Relaxed structures from a DFT study of these cases:
- a 2-atom Ni cluster on bare wurtzite ZnO(10-10)
- a single Ni adatom on bare wurtzite ZnO(10-10)
- a 3-atom Ni cluster on bare wurtzite ZnO(10-10)
- a 4-atom Ni cluster on bare wurtzite ZnO(10-10)
- a 5-atom Ni cluster on bare wurtzite ZnO(10-10)
- a 6-atom Ni cluster on bare wurtzite ZnO(10-10)

They can include metastable forms and reference structures, such as a clean host or a free molecule. Learned potentials proposed many of the starting structures, and made any amorphous part.

A slab (Ni6O64Zn64, net moment 6 μB), relaxed in r2SCAN+rVV10 with the first 64 atoms held:
134
Lattice="12.9027 0 0 0 10.3924 0 0 0 27.8" pbc="T T F"
O 1.607 1.972 2
O 4.833 1.972 2
O 8.059 1.972 2
O 11.284 1.972 2
O 1.607 7.168 2
O 4.833 7.168 2
O 8.059 7.168 2
O 11.284 7.168 2
Zn 1.607 0.163 2.344
Zn 4.833 0.163 2.344
Zn 8.059 0.163 2.344
Zn 11.284 0.163 2.344
Zn 1.607 5.359 2.344
Zn 4.833 5.359 2.344
Zn 8.059 5.359 2.344
Zn 11.284 5.359 2.344
Zn 3.22 2.578 2.815
Zn 6.446 2.578 2.815
Zn 9.671 2.578 2.815
Zn 12.897 2.578 2.815
Zn 3.22 7.774 2.815
Zn 6.446 7.774 2.815
Zn 9.671 7.774 2.815
Zn 12.897 7.774 2.815
O 3.22 4.541 2.964
O 6.446 4.541 2.964
O 9.671 4.541 2.964
O 12.897 4.541 2.964
O 3.22 9.737 2.964
O 6.446 9.737 2.964
O 9.671 9.737 2.964
O 12.897 9.737 2.964
O 3.22 1.941 4.765
O 6.446 1.941 4.765
O 9.671 1.941 4.765
O 12.897 1.941 4.765
O 3.22 7.137 4.765
O 6.446 7.137 4.765
O 9.671 7.137 4.765
O 12.897 7.137 4.765
Zn 3.22 5.179 4.878
Zn 6.446 5.179 4.878
Zn 9.671 5.179 4.878
Zn 12.897 5.179 4.878
Zn 3.22 10.376 4.878
Zn 6.446 10.376 4.878
Zn 9.671 10.376 4.878
Zn 12.897 10.376 4.878
Zn 1.607 2.556 5.675
Zn 4.833 2.556 5.675
Zn 8.059 2.556 5.675
Zn 11.284 2.556 5.675
Zn 1.607 7.752 5.675
Zn 4.833 7.752 5.675
Zn 8.059 7.752 5.675
Zn 11.284 7.752 5.675
O 1.607 4.53 5.758
O 4.833 4.53 5.758
O 8.059 4.53 5.758
O 11.284 4.53 5.758
O 1.607 9.726 5.758
O 4.833 9.726 5.758
O 8.059 9.726 5.758
O 11.284 9.726 5.758
O 8.057 1.923 7.538
O 11.292 1.931 7.534
O 1.6 1.941 7.571
O 4.852 1.946 7.581
Zn 1.621 5.147 7.639
Zn 4.83 5.137 7.646
Zn 8.029 5.162 7.622
Zn 11.294 5.163 7.621
O 1.608 7.126 7.564
O 4.829 7.117 7.559
O 8.049 7.135 7.561
O 11.29 7.136 7.561
Zn 1.601 10.361 7.642
Zn 4.836 10.364 7.646
Zn 8.065 10.351 7.643
Zn 11.281 10.363 7.634
Zn 9.673 2.59 8.425
Zn 3.223 7.774 8.444
Zn 6.434 7.783 8.441
Zn 9.668 7.76 8.437
Zn 12.901 7.771 8.444
Zn 3.223 2.567 8.462
Zn 6.491 2.554 8.506
Zn 12.868 2.581 8.47
O 12.896 4.549 8.543
O 9.663 4.56 8.499
O 3.219 4.531 8.571
O 6.447 4.526 8.563
O 3.215 9.734 8.556
O 6.449 9.738 8.562
O 9.685 9.713 8.562
O 12.886 9.73 8.572
O 9.682 1.978 10.244
O 12.876 1.956 10.347
O 6.429 7.1 10.344
O 9.675 7.073 10.346
Zn 9.625 0.044 10.447
O 3.221 1.94 10.386
O 6.518 1.954 10.41
Zn 9.636 5.079 10.391
O 3.219 7.115 10.359
O 12.89 7.116 10.367
Zn 0.018 0.005 10.474
Zn 0.029 5.132 10.456
Zn 3.221 5.142 10.525
Zn 6.404 5.127 10.48
Zn 3.215 10.366 10.509
Zn 6.465 10.376 10.519
Zn 1.585 2.727 11.018
Zn 4.87 2.708 11.006
Zn 1.611 7.934 10.975
Zn 4.834 7.949 10.965
Zn 8.053 7.894 10.953
Zn 11.264 7.87 10.993
O 1.6 4.55 11.349
O 11.285 4.514 11.25
O 1.593 9.744 11.325
O 8.083 9.7 11.3
O 4.838 9.758 11.31
Zn 11.256 2.443 11.392
Zn 8.135 2.482 11.415
O 4.824 4.527 11.353
O 8.033 4.598 11.355
O 11.278 9.707 11.372
Ni 11.067 0.507 12.824
Ni 10.845 4.207 13.029
Ni 8.541 4.186 13.138
Ni 9.545 2.166 13.392
Ni 11.655 2.353 14.149
Ni 9.993 3.748 15.051

A slab (Ni6O64Zn64, net moment 4 μB), relaxed in PBEsol with the first 64 atoms held:
134
Lattice="12.9027 0 0 0 10.3924 0 0 0 27.8" pbc="T T F"
O 1.607 1.972 2
O 4.833 1.972 2
O 8.059 1.972 2
O 11.284 1.972 2
O 1.607 7.168 2
O 4.833 7.168 2
O 8.059 7.168 2
O 11.284 7.168 2
Zn 1.607 0.163 2.344
Zn 4.833 0.163 2.344
Zn 8.059 0.163 2.344
Zn 11.284 0.163 2.344
Zn 1.607 5.359 2.344
Zn 4.833 5.359 2.344
Zn 8.059 5.359 2.344
Zn 11.284 5.359 2.344
Zn 3.22 2.578 2.815
Zn 6.446 2.578 2.815
Zn 9.671 2.578 2.815
Zn 12.897 2.578 2.815
Zn 3.22 7.774 2.815
Zn 6.446 7.774 2.815
Zn 9.671 7.774 2.815
Zn 12.897 7.774 2.815
O 3.22 4.541 2.964
O 6.446 4.541 2.964
O 9.671 4.541 2.964
O 12.897 4.541 2.964
O 3.22 9.737 2.964
O 6.446 9.737 2.964
O 9.671 9.737 2.964
O 12.897 9.737 2.964
O 3.22 1.941 4.765
O 6.446 1.941 4.765
O 9.671 1.941 4.765
O 12.897 1.941 4.765
O 3.22 7.137 4.765
O 6.446 7.137 4.765
O 9.671 7.137 4.765
O 12.897 7.137 4.765
Zn 3.22 5.179 4.878
Zn 6.446 5.179 4.878
Zn 9.671 5.179 4.878
Zn 12.897 5.179 4.878
Zn 3.22 10.376 4.878
Zn 6.446 10.376 4.878
Zn 9.671 10.376 4.878
Zn 12.897 10.376 4.878
Zn 1.607 2.556 5.675
Zn 4.833 2.556 5.675
Zn 8.059 2.556 5.675
Zn 11.284 2.556 5.675
Zn 1.607 7.752 5.675
Zn 4.833 7.752 5.675
Zn 8.059 7.752 5.675
Zn 11.284 7.752 5.675
O 1.607 4.53 5.758
O 4.833 4.53 5.758
O 8.059 4.53 5.758
O 11.284 4.53 5.758
O 1.607 9.726 5.758
O 4.833 9.726 5.758
O 8.059 9.726 5.758
O 11.284 9.726 5.758
O 1.571 1.928 7.547
O 4.833 1.921 7.519
O 8.094 1.928 7.547
O 11.284 1.946 7.619
Zn 1.567 5.151 7.635
Zn 4.833 5.181 7.617
Zn 8.099 5.151 7.635
O 1.584 7.131 7.562
O 8.082 7.131 7.562
O 11.284 7.116 7.573
O 4.833 7.155 7.573
Zn 1.581 10.36 7.637
Zn 4.833 10.357 7.631
Zn 8.084 10.36 7.637
Zn 11.284 5.12 7.664
Zn 11.284 10.368 7.663
Zn 3.208 2.616 8.377
Zn 6.457 2.615 8.379
Zn 3.197 7.742 8.447
Zn 6.468 7.743 8.446
O 3.219 4.579 8.512
O 6.447 4.577 8.511
Zn 9.684 7.757 8.481
Zn 12.884 7.757 8.482
Zn 0.021 2.553 8.578
Zn 9.645 2.553 8.578
O 9.671 4.525 8.584
O 12.898 4.525 8.584
O -0.001 9.726 8.618
O 3.208 9.705 8.55
O 6.457 9.706 8.551
O 9.666 9.726 8.618
O 3.237 1.978 10.187
O 6.427 1.98 10.189
Zn 3.231 0.045 10.375
Zn 6.436 0.048 10.377
Zn 3.115 5.048 10.439
Zn 6.551 5.047 10.438
O 0.013 7.075 10.399
O 3.165 7.064 10.363
O 6.5 7.063 10.362
O 9.653 7.075 10.399
Zn 9.71 0.009 10.545
Zn 12.856 0.009 10.545
O 0.062 1.947 10.497
O 9.603 1.947 10.497
Zn 0.027 5.057 10.561
Zn 9.638 5.057 10.56
Zn 11.284 2.718 11.032
Zn 4.833 7.7 10.97
Zn 1.595 7.907 11.024
Zn 8.07 7.905 11.023
Zn 11.284 7.878 10.985
Zn 4.83 2.513 11.196
O 4.834 9.565 11.237
O 4.833 4.656 11.293
O 1.615 4.432 11.378
O 8.05 4.433 11.378
O 11.284 4.546 11.363
O 1.614 9.737 11.444
O 8.049 9.736 11.443
O 11.283 9.687 11.368
Zn 1.796 2.542 11.516
Zn 7.87 2.544 11.519
Ni 4.832 0.437 12.618
Ni 2.438 0.476 12.728
Ni 7.242 0.479 12.734
Ni 4.841 4.195 13.028
Ni 3.672 2.246 13.373
Ni 5.994 2.24 13.367

A slab (Ni6O64Zn64, net moment 4 μB), relaxed in rev-vdW-DF2 with the first 64 atoms held:
134
Lattice="12.9027 0 0 0 10.3924 0 0 0 27.8" pbc="T T F"
O 1.607 1.972 2
O 4.833 1.972 2
O 8.059 1.972 2
O 11.284 1.972 2
O 1.607 7.168 2
O 4.833 7.168 2
O 8.059 7.168 2
O 11.284 7.168 2
Zn 1.607 0.163 2.344
Zn 4.833 0.163 2.344
Zn 8.059 0.163 2.344
Zn 11.284 0.163 2.344
Zn 1.607 5.359 2.344
Zn 4.833 5.359 2.344
Zn 8.059 5.359 2.344
Zn 11.284 5.359 2.344
Zn 3.22 2.578 2.815
Zn 6.446 2.578 2.815
Zn 9.671 2.578 2.815
Zn 12.897 2.578 2.815
Zn 3.22 7.774 2.815
Zn 6.446 7.774 2.815
Zn 9.671 7.774 2.815
Zn 12.897 7.774 2.815
O 3.22 4.541 2.964
O 6.446 4.541 2.964
O 9.671 4.541 2.964
O 12.897 4.541 2.964
O 3.22 9.737 2.964
O 6.446 9.737 2.964
O 9.671 9.737 2.964
O 12.897 9.737 2.964
O 3.22 1.941 4.765
O 6.446 1.941 4.765
O 9.671 1.941 4.765
O 12.897 1.941 4.765
O 3.22 7.137 4.765
O 6.446 7.137 4.765
O 9.671 7.137 4.765
O 12.897 7.137 4.765
Zn 3.22 5.179 4.878
Zn 6.446 5.179 4.878
Zn 9.671 5.179 4.878
Zn 12.897 5.179 4.878
Zn 3.22 10.376 4.878
Zn 6.446 10.376 4.878
Zn 9.671 10.376 4.878
Zn 12.897 10.376 4.878
Zn 1.607 2.556 5.675
Zn 4.833 2.556 5.675
Zn 8.059 2.556 5.675
Zn 11.284 2.556 5.675
Zn 1.607 7.752 5.675
Zn 4.833 7.752 5.675
Zn 8.059 7.752 5.675
Zn 11.284 7.752 5.675
O 1.607 4.53 5.758
O 4.833 4.53 5.758
O 8.059 4.53 5.758
O 11.284 4.53 5.758
O 1.607 9.726 5.758
O 4.833 9.726 5.758
O 8.059 9.726 5.758
O 11.284 9.726 5.758
O 4.832 1.928 7.546
O 1.575 1.933 7.573
O 8.09 1.933 7.572
O 11.284 1.95 7.642
Zn 4.833 5.168 7.641
O 1.583 7.132 7.583
O 8.083 7.133 7.583
O 11.284 7.12 7.595
O 4.833 7.153 7.591
Zn 1.567 5.141 7.659
Zn 8.099 5.141 7.659
Zn 11.284 5.114 7.689
Zn 1.579 10.353 7.659
Zn 4.833 10.351 7.652
Zn 8.087 10.353 7.66
Zn 11.284 10.362 7.688
Zn 3.21 2.597 8.456
Zn 6.455 2.597 8.455
Zn 3.199 7.73 8.499
Zn 6.467 7.731 8.5
Zn 9.684 7.748 8.539
Zn 12.885 7.748 8.539
Zn 0.021 2.545 8.632
Zn 9.645 2.545 8.633
O 9.671 4.53 8.644
O 12.897 4.53 8.644
O 3.22 4.576 8.57
O 6.446 4.576 8.569
O 3.208 9.706 8.596
O 6.457 9.707 8.598
O -0.001 9.731 8.676
O 9.667 9.731 8.676
O 3.229 1.98 10.292
O 6.434 1.982 10.291
Zn 3.215 0.037 10.439
Zn 6.45 0.039 10.441
O 3.176 7.071 10.433
O 6.489 7.07 10.433
Zn 3.124 5.043 10.509
Zn 6.542 5.042 10.508
O 0.011 7.087 10.474
O 9.654 7.086 10.474
Zn 9.706 0.001 10.623
Zn 12.863 0.001 10.623
O 0.063 1.952 10.57
O 9.602 1.952 10.57
Zn 0.025 5.058 10.638
Zn 9.64 5.058 10.637
Zn 4.833 7.724 11.098
Zn 11.284 7.867 11.135
Zn 11.284 2.706 11.175
Zn 1.602 7.878 11.167
Zn 8.063 7.877 11.168
Zn 4.832 2.508 11.323
O 4.832 9.605 11.333
O 4.833 4.63 11.409
O 1.621 4.457 11.491
O 8.045 4.457 11.491
O 11.284 4.551 11.482
O 1.633 9.736 11.545
O 8.034 9.734 11.544
O 11.285 9.697 11.487
Zn 1.776 2.552 11.646
Zn 7.887 2.553 11.646
Ni 4.835 0.427 12.788
Ni 2.399 0.474 12.9
Ni 7.264 0.475 12.893
Ni 4.834 4.253 13.183
Ni 3.661 2.267 13.522
Ni 6.006 2.268 13.527

A slab (Ni6O64Zn64, net moment 4.4 μB), relaxed in PBEsol with the first 64 atoms held:
134
Lattice="12.9027 0 0 0 10.3924 0 0 0 27.8" pbc="T T F"
O 1.607 1.972 2
O 4.833 1.972 2
O 8.059 1.972 2
O 11.284 1.972 2
O 1.607 7.168 2
O 4.833 7.168 2
O 8.059 7.168 2
O 11.284 7.168 2
Zn 1.607 0.163 2.344
Zn 4.833 0.163 2.344
Zn 8.059 0.163 2.344
Zn 11.284 0.163 2.344
Zn 1.607 5.359 2.344
Zn 4.833 5.359 2.344
Zn 8.059 5.359 2.344
Zn 11.284 5.359 2.344
Zn 3.22 2.578 2.815
Zn 6.446 2.578 2.815
Zn 9.671 2.578 2.815
Zn 12.897 2.578 2.815
Zn 3.22 7.774 2.815
Zn 6.446 7.774 2.815
Zn 9.671 7.774 2.815
Zn 12.897 7.774 2.815
O 3.22 4.541 2.964
O 6.446 4.541 2.964
O 9.671 4.541 2.964
O 12.897 4.541 2.964
O 3.22 9.737 2.964
O 6.446 9.737 2.964
O 9.671 9.737 2.964
O 12.897 9.737 2.964
O 3.22 1.941 4.765
O 6.446 1.941 4.765
O 9.671 1.941 4.765
O 12.897 1.941 4.765
O 3.22 7.137 4.765
O 6.446 7.137 4.765
O 9.671 7.137 4.765
O 12.897 7.137 4.765
Zn 3.22 5.179 4.878
Zn 6.446 5.179 4.878
Zn 9.671 5.179 4.878
Zn 12.897 5.179 4.878
Zn 3.22 10.376 4.878
Zn 6.446 10.376 4.878
Zn 9.671 10.376 4.878
Zn 12.897 10.376 4.878
Zn 1.607 2.556 5.675
Zn 4.833 2.556 5.675
Zn 8.059 2.556 5.675
Zn 11.284 2.556 5.675
Zn 1.607 7.752 5.675
Zn 4.833 7.752 5.675
Zn 8.059 7.752 5.675
Zn 11.284 7.752 5.675
O 1.607 4.53 5.758
O 4.833 4.53 5.758
O 8.059 4.53 5.758
O 11.284 4.53 5.758
O 1.607 9.726 5.758
O 4.833 9.726 5.758
O 8.059 9.726 5.758
O 11.284 9.726 5.758
O 8.053 1.929 7.544
O 11.29 1.929 7.544
O 1.587 1.946 7.588
O 4.853 1.946 7.588
Zn 1.62 5.143 7.64
Zn 4.82 5.143 7.64
Zn 8.037 5.169 7.622
Zn 11.305 5.169 7.622
O 1.609 7.125 7.568
O 4.831 7.125 7.568
O 8.052 7.145 7.573
O 11.291 7.145 7.573
Zn 1.609 10.365 7.641
Zn 4.832 10.365 7.641
Zn 8.065 10.359 7.636
Zn 11.277 10.359 7.636
Zn 9.671 2.618 8.413
Zn 3.22 2.57 8.466
Zn 6.488 2.566 8.515
Zn 12.854 2.566 8.515
O 9.671 4.585 8.52
Zn 0.006 7.78 8.454
Zn 3.22 7.775 8.455
Zn 6.434 7.78 8.455
Zn 9.671 7.75 8.461
O 3.22 4.535 8.583
O 6.444 4.538 8.556
O 12.898 4.538 8.556
O 3.22 9.738 8.573
O 6.455 9.742 8.579
O 9.671 9.713 8.597
O 12.887 9.742 8.578
O 9.671 2.004 10.226
Zn 9.671 0.062 10.43
O 3.22 1.936 10.394
O 6.506 1.96 10.424
O 12.837 1.96 10.424
Zn 9.671 5.065 10.431
O 0.012 7.108 10.373
O 3.22 7.115 10.377
O 6.428 7.108 10.374
O 9.671 7.073 10.387
Zn 0.043 0.008 10.481
Zn 6.397 0.008 10.481
Zn 0.071 5.131 10.461
Zn 3.22 5.145 10.54
Zn 6.369 5.13 10.46
Zn 3.22 10.368 10.528
Zn 1.581 2.733 11.004
Zn 4.859 2.732 11.004
Zn 8.056 7.836 11.024
Zn 11.287 7.837 11.023
Zn 1.617 7.959 10.982
Zn 4.823 7.959 10.982
O 8.003 4.523 11.285
O 11.34 4.524 11.286
O 1.619 4.543 11.387
O 4.821 4.543 11.387
O 8.009 9.679 11.378
O 11.334 9.678 11.378
O 1.606 9.76 11.366
O 4.834 9.761 11.365
Zn 8.155 2.476 11.46
Zn 11.188 2.476 11.46
Ni 8.574 0.454 12.741
Ni 10.768 0.457 12.739
Ni 8.562 4.354 13.032
Ni 10.783 4.354 13.035
Ni 9.672 2.331 13.522
Ni 9.671 4.027 14.958

A slab (Ni6O64Zn64, net moment 4.5 μB), relaxed in rev-vdW-DF2 with the first 64 atoms held:
134
Lattice="12.9027 0 0 0 10.3924 0 0 0 27.8" pbc="T T F"
O 1.607 1.972 2
O 4.833 1.972 2
O 8.059 1.972 2
O 11.284 1.972 2
O 1.607 7.168 2
O 4.833 7.168 2
O 8.059 7.168 2
O 11.284 7.168 2
Zn 1.607 0.163 2.344
Zn 4.833 0.163 2.344
Zn 8.059 0.163 2.344
Zn 11.284 0.163 2.344
Zn 1.607 5.359 2.344
Zn 4.833 5.359 2.344
Zn 8.059 5.359 2.344
Zn 11.284 5.359 2.344
Zn 3.22 2.578 2.815
Zn 6.446 2.578 2.815
Zn 9.671 2.578 2.815
Zn 12.897 2.578 2.815
Zn 3.22 7.774 2.815
Zn 6.446 7.774 2.815
Zn 9.671 7.774 2.815
Zn 12.897 7.774 2.815
O 3.22 4.541 2.964
O 6.446 4.541 2.964
O 9.671 4.541 2.964
O 12.897 4.541 2.964
O 3.22 9.737 2.964
O 6.446 9.737 2.964
O 9.671 9.737 2.964
O 12.897 9.737 2.964
O 3.22 1.941 4.765
O 6.446 1.941 4.765
O 9.671 1.941 4.765
O 12.897 1.941 4.765
O 3.22 7.137 4.765
O 6.446 7.137 4.765
O 9.671 7.137 4.765
O 12.897 7.137 4.765
Zn 3.22 5.179 4.878
Zn 6.446 5.179 4.878
Zn 9.671 5.179 4.878
Zn 12.897 5.179 4.878
Zn 3.22 10.376 4.878
Zn 6.446 10.376 4.878
Zn 9.671 10.376 4.878
Zn 12.897 10.376 4.878
Zn 1.607 2.556 5.675
Zn 4.833 2.556 5.675
Zn 8.059 2.556 5.675
Zn 11.284 2.556 5.675
Zn 1.607 7.752 5.675
Zn 4.833 7.752 5.675
Zn 8.059 7.752 5.675
Zn 11.284 7.752 5.675
O 1.607 4.53 5.758
O 4.833 4.53 5.758
O 8.059 4.53 5.758
O 11.284 4.53 5.758
O 1.607 9.726 5.758
O 4.833 9.726 5.758
O 8.059 9.726 5.758
O 11.284 9.726 5.758
O 1.588 1.95 7.612
O 4.852 1.95 7.612
O 8.055 1.934 7.571
O 11.288 1.934 7.571
Zn 8.034 5.156 7.644
Zn 11.308 5.156 7.644
O 1.61 7.129 7.591
O 4.83 7.129 7.591
O 8.051 7.144 7.594
O 11.292 7.143 7.594
Zn 1.622 5.136 7.664
Zn 4.819 5.136 7.665
Zn 1.613 10.357 7.665
Zn 4.827 10.357 7.665
Zn 8.06 10.353 7.655
Zn 11.282 10.353 7.655
Zn 3.22 2.562 8.528
Zn 9.671 2.592 8.496
Zn 9.671 7.738 8.514
Zn 0.004 7.766 8.514
Zn 3.22 7.764 8.518
Zn 6.435 7.766 8.514
Zn 6.487 2.556 8.576
Zn 12.855 2.556 8.577
O 3.22 4.54 8.647
O 6.442 4.54 8.614
O 12.901 4.54 8.614
O 9.671 4.576 8.564
O 3.22 9.741 8.639
O 6.452 9.742 8.631
O 9.671 9.713 8.633
O 12.89 9.742 8.631
O 9.672 1.989 10.335
Zn 9.671 0.037 10.484
O 3.22 1.942 10.476
O 6.512 1.96 10.507
O 12.83 1.96 10.507
Zn 0.067 5.123 10.536
Zn 6.374 5.122 10.537
Zn 9.67 5.065 10.477
O 0.009 7.115 10.453
O 3.22 7.12 10.458
O 6.43 7.114 10.452
O 9.671 7.085 10.46
Zn 0.047 10.388 10.544
Zn 6.394 10.388 10.545
Zn 3.22 5.137 10.624
Zn 3.22 10.361 10.614
Zn 1.616 7.939 11.138
Zn 4.824 7.939 11.138
Zn 1.576 2.714 11.157
Zn 4.863 2.714 11.156
Zn 8.054 7.82 11.172
Zn 11.287 7.821 11.173
O 8.018 4.535 11.389
O 11.325 4.535 11.386
O 1.613 4.546 11.505
O 4.827 4.546 11.505
O 8.024 9.692 11.474
O 11.318 9.693 11.474
O 1.601 9.763 11.486
O 4.84 9.763 11.485
Zn 8.149 2.475 11.591
Zn 11.194 2.475 11.591
Ni 8.575 0.413 12.918
Ni 10.769 0.41 12.92
Ni 8.546 4.41 13.173
Ni 10.796 4.413 13.169
Ni 9.671 2.379 13.637
Ni 9.676 4.097 15.115
